First-principles data

Calculations on a random alloy of Sr0.75Ba0.25Gd2O4 (Pnma) with r²SCAN yield a ΔEf of -3.50 eV per atom.
With r²SCAN, we obtain for a configurationally random alloy of Zn0.767Pd0.233Cu (Pm-3m) (remark: The cell didn't keep the structure that is given, since its atoms lie 0.36 Å (rms) from their sites and it was strained by 11%, so its values are those of a distorted form) a ΔEf of -0.16 eV per atom.
With r²SCAN, we obtain for a configurationally random alloy of Ba3V0.5As1.5O8 (R-3m) a ΔEf of -2.68 eV per atom.
With r²SCAN, we obtain for a configurationally random alloy of In2.167Sc3.833WO12 (R-3) a ΔEf of -2.96 eV per atom.
Calculations on GdO2 (C2/m) with r²SCAN yield a ΔEf of -3.12 eV per atom.
Calculations on a random alloy of CaGe0.733Sn0.267 (Cmcm) with r²SCAN yield a ΔEf of -0.74 eV per atom.
Calculations on pyrochlore bismuth stannate with r²SCAN yield a ΔEf of -1.61 eV per atom.
Calculations on CrTeCl (P3m1) with r2SCAN+rVV10 yield a ΔEf of -0.95 eV per atom.
Calculations on a random alloy of Y0.25Bi0.75VO4 (I41/amd) with r²SCAN yield a ΔEf of -2.41 eV per atom.
With r²SCAN, we obtain for a configurationally random alloy of Pt0.746Co0.254 (Fm-3m) a ΔEf of -0.09 eV per atom.
Calculations on W2CoB2 (Immm) with r²SCAN yield a ΔEf of -0.42 eV per atom.
Calculations on a configurationally random alloy of V5SSe3 (I4/m) with r²SCAN (remark: The cell didn't keep the structure that is given, since the atoms of one kind of site moved 0.16 Å together, so its values are those of a distorted form) yield a ΔEf of -0.92 eV per atom.